Calculated properties

Crystal  System  Theory  Remark  ΔE_des for both gaseous products [eV]
GaAs (110) slab with every top Ga bonded to one OH and every top As to one H  etch step *Ga + *OH + HCl(g) + H2O(g) → *Ga-Cl + H2O(g) + H2O(g) (HCl turning OH into H2O, with H2O as the proton's relay), cell area 1.35 nm²  RPBE//r2SCAN+rVV10  not checked against measurements; a better way to the gas may need less; the surface is metastable, as it has a lower form  0.48